First-principles data

ordered Hf$_{0.5}$Zr$_{0.5}$Si (010) in Pmc2$_{1}$, 15.7 Å thick layer; PBE; vacuum work function: 3.9 eV
C$_{2}$GeSi$_{2}$Sn (11$\bar{2}$0) in P3m1, 7.0 Å thick layer; PBEsol; vacuum work function: 4.8 eV